Calculated properties

Task: estimate the r2SCAN+rVV10 result for the reaction Zn-O + NH3 → Zn-NH2 + H-O of one molecule with one Zn-O bond in non-crystalline InGaZnO₄ (at one 1.95 Å bond picked for a low transition state and for a low product, with the attacked Zn bonded to 4 O, and the leaving O to 2 Zn, 1 Ga and 1 In at angles of 90°, 104° and 157° to the bond, with the molecule beside it, before it reacts) (remark: a learned potential made the glass; other bonds change too).
Answer: Bader charge on Zn at the site of attack 1.29 e, Bader charge of the leaving oxygen -1.30 e, net Bader charge on the reacting molecule's N -1.32 e and Bader charge of the transferred hydrogen 0.47 e

Q: What does r²SCAN give for a metal with a share of the trapped electrons at interstitial H (charge -1; with two electrons trapped on metals) in amorphous In-Ga-Zn oxide (In:Ga:Zn = 1:1:4) (remark: such values missed their lab check; a learned potential made the glass; most sites may ionize in a larger cell; most sites include a lasting rearrangement of the glass; most sites are probably less stable than at charge +1)?
A: The ⁶⁷Zn QCC magnitude (C_Q), avg. of 15 sites where the metal is Zn is 17.4 MHz, the smallest absolute ⁶⁷Zn NQCC (C_Q) of 15 sites with Zn in that position is 11.3 MHz, the max abs(C_Q) of ⁶⁷Zn over 15 sites where the atom is Zn is 30.3 MHz and the 1σ variation over 15 Zn sites in the unsigned ⁶⁷Zn NMR quadrupolar coupling C_Q is 5.7 MHz.

Q: What does RPBE//rev-vdW-DF2 give for the surface reaction SiHCl₃* → SiHCl₂* + Cl* over CoSi(100) (Co/Si termination) at an acac coverage of 2.6 per nm² (1.56 nm² cell, acac: acetylacetonate) (remark: a lower path may have been missed; DFT didn't follow the whole path)?
A: The reverse barrier referenced to the products adsorbed separately is 2.05 eV and the ETS − E(gas-phase reactant) is 2.12 eV.

Q: What does LAK on r2SCAN geometries give for an O atom (bonded to 2 In and 1 Ga; to 1 In and 2 Ga without the defect; 3.38 Å from the defect) at an O vacancy (charge +2; the missing O was bonded to 2 Ga; nearest metals Ga at 2.7 Å, Ga at 2.7 Å, Ga at 2.9 Å, Ga at 2.9 Å and Ga at 3.4 Å) in amorphous In-Ga oxide (In:Ga = 1:5) (remark: such values missed their lab check; a learned potential made the glass; includes a lasting rearrangement of the glass; the sign means little, as η is near 1)?
A: The ¹⁷O quadrupole coupling C_Q (eQV_zz/h) is 3.57 MHz.

Task: estimate the LAK + defect scattering theory result for an added Cl atom in ZrSi2 [Cmcm] (having taken the site of one Si, which it pushed off) (remark: not checked against measurements; a host atom left its site as it relaxed; another form has nearly the same energy).
Answer: average residual resistivity per at.% over crystal directions, dilute limit 70.7 μΩ cm per at.%

Task: estimate the r2SCAN + harmonic transition-state theory result for interstitial B diffusion in V [Im3̄m] (exposed to B₂H₆ and H₂ at 1 bar each, extrapolated from infinite dilution, ignoring compound formation) (remark: this method missed its lab check on diffusivities; run without spin, though r2SCAN would give the crystal moments; beyond the dilute limit, so only a formal value).
Answer: log10 permeability in atoms/(m·s) at 100 °C 21.5, log10 permeability in atoms/(m·s) at 400 °C 24.6 and log10 permeability in atoms/(m·s) at 800 °C 26.2

Q: What does r2SCAN with semicore states give for a Zn atom (bonded to 4 O at 1.95 to 2.12 Å) in amorphous gallium-zinc oxide (1:2 Ga:Zn) (non-defective cell, melt-quench realization 5) (remark: such values missed their lab check; a learned potential made the glass)?
A: The ⁶⁷Zn C_Q is 26.0 MHz.

Task: estimate the r²SCAN result for Si-site Ni (Ni_Si) in palladium silicide (Pd₂Si) [P6̄2m] (lowest-energy inequivalent site, rich limits bounded by the elemental phases or spontaneous vacancy formation, competing compounds not considered) (remark: not checked against measurements).
Answer: heat of solution of bulk nickel at the Pd-rich limit -0.07 eV and heat of solution of bulk nickel at the Si-rich limit 2.01 eV

Q: What does r²SCAN give for an O atom (bonded to 1 In, 1 Ga and 1 Zn; 3.72 Å from the defect) at an O vacancy holding two H (charge +2; as one H on metal and a hydroxyl; the missing O was bonded to 2 In and 1 Zn; nearest metals In at 1.8 Å, Zn at 2.5 Å, Zn at 2.7 Å, In at 2.8 Å and Zn at 3.2 Å) in amorphous In-Ga-Zn oxide (In:Ga:Zn = 2:1:2) (remark: not checked against measurements; a learned potential made the glass; the structure isn't a minimum in HSE06; includes a lasting rearrangement of the glass; without the cell's charged background, about 0.2 eV higher per unit of positive charge; with the core hole its sign may differ)?
A: The O 1s binding energy shift in the initial-state approximation, relative to the O mean in the pristine film is -0.17 eV and the ΔEB(O 1s, initial state) with respect to the same site in the defect-free cell is -0.13 eV.

Q: What does r2SCAN+rVV10 give for initially bare rutile GeO2(110), after replacing 3.7 O per nm² by S (1.07 nm² surface cell) (remark: a rebuilt layer, which a real surface needn't reach; from a provisional projection; sensitive to the slab's thickness)?
A: The initial-state average ICOHP of the back bonds to O left unbroken, for surface Ge that gains 1 added S neighbors is -6.27 eV and the average Ge-O back-bond ICOHP after surface modification (unbroken bonds, surface Ge with 1 added S) is -5.73 eV.

Q: What does HSE06 ΔSCF on r2SCAN+rVV10 geometries give for a surface Hf atom (bonded to 7 O and H; 2.0 Å below the adsorbate-free surface's top heavy atom) beside intact adsorbed SiH3(NMe2) on OH-terminated m-HfO₂(1̄11) (terminal OH: 2.3 nm⁻², bridging OH: 2.3 nm⁻²) (0.76 nm⁻² coverage) (remark: its lab check passed, but had no case like this; less sure for a transition metal in a compound)?
A: The Hf 4f7/2 binding energy shift relative to the substrate peak is 0.11 eV.

Q: What does r2SCAN+rVV10 give for OH on the (0001) surface of low quartz, α-SiO₂, with 9.7 F per nm² (non-dissociative adsorption, θ = 0.70 nm⁻²)?
A: The net charge of the adsorbed species by Bader partitioning is -0.01 e, the vacuum level shift ΔE_vac due to adsorption is -0.06 eV and the adsorbate magnetic moment, Hirshfeld spin analysis, magnitude is 0.96 Bohr magnetons.

Task: estimate the LAK on r2SCAN geometries result for a Ga atom (neighbours O at 1.80, 1.88 and 1.91 Å; H at 1.74 Å; nearest metal In at 3.21 Å; 1.74 Å from the defect) at an O vacancy holding two H (charge +2; as one H on metal and a hydroxyl; the missing O was bonded to 2 In and 1 Ga; nearest metals Ga at 1.9 Å, In at 2.2 Å, In at 2.2 Å, In at 3.4 Å and In at 3.7 Å) in amorphous indium-gallium oxide (2:1 In:Ga) (remark: such values missed their lab check; a learned potential made the glass).
Answer: ⁷¹Ga quadrupolar coupling constant C_Q -22.6 MHz and quadrupolar asymmetry 0.71

Task: estimate the PBEsol on r2SCAN geometries result for sulfur on a zirconium site at an I2-type (0001) stacking fault in Zr [P6₃/mmc] (remark: not checked against measurements; a lower structure may be missing; may be too low, as whole planes slid).
Answer: segregation energy at the site closest to the fault plane (negative = bound) -0.277 eV

Task: estimate the PBE0-D3(BJ)//ωB97X-D3(BJ) result for the gas-phase ion-pair formation e⁻ + WOCl4(py) → WCl4(py)⁺ + O⁻ + e⁻ (py: pyridine) (remark: not checked against measurements).
Answer: reaction threshold energy from thermochemistry at 0 K 11.49 eV

Task: estimate the harmonic transition-state theory on optB88-vdW//rev-vdW-DF2 result for the reaction HCl* → Cl* + H* on Ni-terminated δ-Ni2Si(100) (axes b < a < c) precovered with 2.9 PF3 per nm² (1.05 nm² cell) (remark: the same calculation in rev-vdW-DF2 missed its lab check on clean surfaces' barriers).
Answer: lg(k_fwd/s⁻¹) at 200 °C 12.4, lg(k_fwd/s⁻¹) at 300 °C 12.5, lg(k_fwd/s⁻¹) at 400 °C 12.6 and log10 kb (s⁻¹ per site, unit coverages) at 300 °C 4.2

Task: estimate the RPBE result for model 2 of the a-HfO₂/a-SiO₂ interface with a nearby oxygen vacancy (1.2 Å into the amorphous SiO2 from interface 1, total charge 0, reaction: Si-Si + H2 → Si-H + H-Si) (remark: one path at one site in one model; an end point may not be fully relaxed; may include a change elsewhere in the stack; the products have a lower arrangement; not checked against measurements).
Answer: reverse energy barrier 1.76 eV and ΔE = E_final − E_initial 0.86 eV

Task: estimate the r2SCAN+rVV10 result for a single Ga adatom on Si(111), with one H on each top Si atom (remark: this method missed its lab check on metal adatoms; may depend on the cell and k-mesh).
Answer: Eb of the adatom relative to the free atom (negative = bound) -0.820 eV

Task: estimate the r²SCAN result for Pt at an Ta site in a-Ta₇₅Si₂₅ (unweighted average over sites) (remark: not checked against measurements; a learned potential made the glass).
Answer: substitution energy relative to bulk Pt and bulk Ta -1.06 eV

Task: estimate the r²SCAN result for interstitial Mo in a-SiCN:H with 21 at.% H (averaged over cells with only the lowest-energy site of each counted) (remark: not checked against measurements; the glass is a bond-switching model; the guest binds to a flaw of the glass in some cells; inside a band).
Answer: (+4/+3) CTL above the VBM -0.99 eV

Q: What does ωB97M-V//ωB97X-D3(BJ) give for the gas-phase dissociation TaCl4(hfac)⁺ → TaCl3(hfac)⁺ + Cl (hfac: hexafluoroacetylacetonato) (remark: not checked against measurements)?
A: The 0 K dissociation energy is 0.90 eV.

Q: What does rev-vdW-DF2 give for c-C(CH₂CH₃)CH₂CH₂CH₂CH₂/Rh(100) (remark: this method missed its lab check)?
A: The ΔEf [CH₄(g)/H₂(g) reference] is 4.32 eV.

Q: What does r2SCAN+rVV10 give for the reaction HCl(g) → Cl(surface) + 1/2 H2(g) on bare GaN(101̄0) following chlorine adsorption, 8.1 × 10¹⁴ cm⁻² Cl added (0.99 nm² surface cell) (remark: not checked against measurements; a rebuilt layer, which a real surface needn't reach)?
A: The average reaction energy from zero to this coverage is -0.72 eV.

Task: estimate the PBEsol ΔSCF on HSE06 geometries result for a Si atom (bonded to 1 F at 1.62 Å, 1 O at 1.62 Å and 2 Si at 2.32 to 2.35 Å; bonded to the added F; 1.1 Å into the Si from the interface) at a regular Si-Si bond with added F (charge 0; spin moment 1 μB; 0.9 Å into the Si from the interface) in a stack of Si4O5N2 on Si(001) (remark: atoms' shifts narrowly missed their lab check; one small model of the interface; a bond of the stack has broken; the frozen core made Si's shifts 12% too large in test molecules).
Answer: initial-state contribution to the Si 2p core-level shift relative to the mean line position inside the defect-free Si 1.02 eV and core-hole relaxation contribution to the Si 2p photoelectron binding-energy shift, with zero at the mean line inside the defect-free silicon 0.68 eV

Task: estimate the ωB97X-V result for the transition state of the gas-phase protolysis Ni(acac)2 + HI → Ni(acac)I + Hacac (triplet path; Hacac: acetylacetone (enol), acac: acetylacetonate).
Answer: bond-forming H···O distance 1.22 angstrom and MBO of the forming H–O bond 0.39

Task: estimate the RPBE result for a 2-atom Al cluster on bare RuAl(110) (lowest form found, unreacted with the surface) (remark: the same calculation in r2SCAN+rVV10 missed its lab check).
Answer: Eb = [n E_adatom/slab − E_cluster/slab − (n − 1) E_slab]/n 0.03 eV, reaction energy for cluster(N) → cluster(N−1) + isolated adatom, all adsorbed 0.05 eV, E_f/atom, referenced to the bulk metal -0.64 eV and mean adsorption energy per atom relative to free atoms (positive = exothermic) 3.80 eV

Q: What does r²SCAN give for a Zn atom (neighbours O at 1.91, 2.00 and 2.02 Å; nearest metal Ga at 2.70 Å; 3.17 Å from the defect) at an O vacancy holding one H (charge 0; as H on metal; the missing O was bonded to 2 Ga and 1 Zn; nearest metals Ga at 1.8 Å, Zn at 2.0 Å, Ga at 2.4 Å, Ga at 2.6 Å and Zn at 3.2 Å) in amorphous gallium-zinc oxide (2:1 Ga:Zn) (remark: a learned potential made the glass; it may ionize in a larger cell; this form is never the stable one in HSE06)?
A: The Ns↑ − Ns↓ in the atom's PAW sphere is 0.034 electrons, the spin-up minus spin-down p occupancy of the atom's PAW sphere is 0.040 electrons and the d spin density integrated over the atom's PAW sphere is 0.019 electrons.

Q: What does binary-encounter-Bethe (BEB) theory on G0W0 levels//ωB97X-D3(BJ) give for gaseous SiF3(OSiMe3) (name: trifluoro(trimethylsiloxy)silane) (remark: not checked against measurements)?
A: The incident electron energy at maximum ionization cross section is 86 eV.

Q: What does r²SCAN give for C diffusion along the coincidence-site-lattice interface between Cu(111) and Al-terminated α-Al₂O₃(0001) (13:4 coincidence cell, rotation angle 13.9°, Al₂O₃ strained by -4.2% and -4.2%) (remark: this method missed its lab check; an idealized interface; the cell's two interfaces act on each other across the thin layer)?
A: The energy of substitutional C above the most favourable C configuration there is 0.34 eV and the excess energy of C on an interstitial site over the most favorable C configuration there is 0.00 eV.

Task: estimate the r2SCAN on HSE06 geometries result for B on Al's site next to Sc on Al's site in wurtzite AlN [P63mc] (charge -1, spin 1/2, about C1 symmetry, nucleus: N with 4 Al at 1.89 to 1.94 Å and 1 Sc at 2.86 Å, 2.86 Å from the atom with the most spin) (remark: in a test radical the isotropic part was over 25% off the all-electron value).
Answer: isotropic hyperfine parameter A_iso of ¹⁴N 26.4 MHz and ¹⁴N anisotropic hyperfine constant b (A∥ = a + 2b) 1.16 MHz

Q: What does PBE0-D3(BJ) on a saddle from the learned potential OrbMol-v2 give for the gas-phase reaction between SiHCl₃ and atomic Br yielding SiCl₃ and HBr by abstraction (remark: not checked against measurements; DFT didn't confirm this saddle)?
A: The saddle-point electronic energy relative to the reactant asymptote on the doublet potential energy surface is -13.3 kJ/mol.

Task: estimate the B3LYP-D4/C-PCM with no outer waters result for aqueous [NbO(C2HO4)(C2O4)(H2O)2] (distorted pentagonal bipyramidal, singlet, ligand bound by 4 carboxyl O, protonated at carboxyl O; ligand, in any protonation state: oxalate).
Answer: Nb–O(carboxy) bond length, shortest 2.079 angstrom, d_max(Nb–O_carboxyl) 2.404 angstrom, Nb–O bond length for the oxo ligand 1.706 angstrom, min. Nb–water bond length 2.197 angstrom and longest Nb–water bond distance 2.256 angstrom